When Ta2W3 (R-3m) (-4.5% uniaxial strain along [0001]) is calculated with r2SCAN-L, the volume is 16.5 Å³ per atom.
We ran DFT-PBEsol on MgLa2TaO6 (R-3) (-2% biaxial strain in the (11-20) plane) and found that its volume is 12.2 Å³ per atom.
We ran hybrid DFT (HSE06) on NbTaGe (I4/mmm) and found that its volume is 17.2 Å³ per atom.
We ran WC on LiAg<sub>2</sub>TaSe<sub>4</sub> (P-42m) and found that its volume is 29.2 Å³ per atom.